First-principles data

delafossite PdCoO₂, point defect Rh_Pd, 1 in every 7 substituted
functional: vdW-DF3-opt1
density of states within about 0.4 eV of the Fermi energy: 0.429 states/eV per atom

tetragonal Sc₄TiIr₅ (P4/mmm, No. 123), point defect Nb_Ti, 1 in every 4 substituted
functional: r²SCAN
density of states within about 0.4 eV of the Fermi energy: 0.448 states/eV per atom

tetragonal ZrRuPdGa (I-4m2, No. 119)
functional: rev-vdW-DF2
density of states within about 0.4 eV of the Fermi energy: 0.350 states/eV per atom

hexagonal Ta₂RuAl₃ (P6₃/mmc, No. 194)
functional: r²SCAN
density of states within about 0.4 eV of the Fermi energy: 0.611 states/eV per atom

tetragonal ScMo₂Al₄ (I4/mmm, No. 139)
functional: SCAN
density of states within about 0.4 eV of the Fermi energy: 0.454 states/eV per atom

δ′-Ti2N (I41/amd), In substituting for Ti, 1 in 20
functional: optB88-vdW
density of states within about 0.4 eV of the Fermi energy: 0.557 states/eV per atom

tetragonal Y₃Pt₂Ni (P4/mmm, No. 123)
functional: HISS
density of states within about 0.4 eV of the Fermi energy: 0.452 states/eV per atom
GH: 44.18 GPa
isotropic Young's modulus in the Voigt–Reuss–Hill (VRH) scheme: 116.4 GPa
elastic modulus C11: 182.1 GPa
elastic modulus C12: 65.03 GPa
elastic modulus C13: 69.82 GPa

monoclinic Hf₆CN₅ (P2/m, No. 10)
functional: HSE
density of states within about 0.4 eV of the Fermi energy: 0.222 states/eV per atom

tetragonal Ti₂ZnGa (P4/mmm, No. 123), neutral point defect Ga_Ti, 32 atoms/cell
functional: r²SCAN
density of states within about 0.4 eV of the Fermi energy: 0.740 states/eV per atom

triclinic Pt₇In₃ (P-1, No. 2), point defect Ni_Pt (site 1 of 4), 1 in every 21 substituted
functional: HSE
density of states within about 0.4 eV of the Fermi energy: 0.400 states/eV per atom

tetragonal Pd₅SnP (P4/mmm, No. 123), point defect In_Sn, 1 in every 4 substituted
functional: GGA-PBEsol
density of states within about 0.4 eV of the Fermi energy: 0.354 states/eV per atom

monoclinic ScPdIn₂ (C2/m, No. 12)
functional: HSE
density of states within about 0.4 eV of the Fermi energy: 0.470 states/eV per atom

tetragonal CaPt₂GeSi (P4/nmm, No. 129), neutral point defect Ptᵢ, 30 atoms/cell
functional: HSE
density of states within about 0.4 eV of the Fermi energy: 0.314 states/eV per atom

Ba4Mg2RhCu (P-6m2), Ag substituting for Cu, 1 in 4
functional: GGA-PBEsol
density of states within about 0.4 eV of the Fermi energy: 0.878 states/eV per atom

monoclinic W₂Ru₃Ir₃ (Pm, No. 6), neutral point defect V_W (site 1 of 2), 32 atoms/cell
functional: GGA-PBEsol
density of states within about 0.4 eV of the Fermi energy: 0.779 states/eV per atom

tetragonal LaNiGeN (P4/nmm, No. 129)
functional: r2SCAN+rVV10
density of states within about 0.4 eV of the Fermi energy: 0.432 states/eV per atom